According to r2SCAN+rVV10, the reaction SiH4(g) → SiH3* + H* (dissociative adsorption) at the two atoms of one dimer (bare Si and bare Si) on clean Ge(001)-(2×1) with a top layer of Si (lateral cell area of 2.56 nm²) (remark: this method missed its lab check on barriers) has an activation energy from the adsorbed state of 0.19 eV, an apparent activation energy (TS relative to the separated reactants) of -0.19 eV, a reverse barrier height Eb,rev of 2.04 eV and a ΔE‡_overall, largest rise from any state to a subsequent one of 0.19 eV.
At the r2SCAN+rVV10 level, the reaction O-H* + TaCl5 → O-TaCl4* + HCl (first ligand exchange) on OH-terminated α-cristobalite SiO2(101), 4.9 single SiOH/nm² (lateral cell area of 1.63 nm²) (remark: this method missed its lab check on barriers) shows an activation energy from the adsorbed state of 0.46 eV, an apparent activation energy (TS relative to the separated reactants) of -0.69 eV, an Ea,rev (from an intermediate) of 0.48 eV and an overall energy barrier including desorption (largest rise from any state to a later one) of 0.64 eV.
According to r2SCAN+rVV10, the reaction Si-H* + SiHCl3 → Si-Cl* + SiH2Cl2 (ligand's swap with surface hydrogen) on Si(100)-(2×1), with one H on each dimer atom (1.18 nm² cell) (remark: not checked against measurements) has an activation energy from the adsorbed state of 1.59 eV, a ΔE‡ relative to separated reactants of 1.28 eV, a backward activation energy from the adsorbed product complex of 1.51 eV and an overall energy barrier including desorption (largest rise from any state to a subsequent one) of 1.59 eV.
At the r2SCAN+rVV10 level, the reaction Si(nPr)Cl3 → SiC3H7Cl2* + Cl* (Si(nPr)Cl3 = trichloro(propyl)silane) on amorphous Al2O3 with 7.2 OH per nm² (1.11 nm² cell) (remark: this method missed its lab check on barriers; includes a surface proton's move; one patch of a glass that a learned potential made; the slab has a lower form) shows an activation barrier from the adsorbed state of 0.55 eV.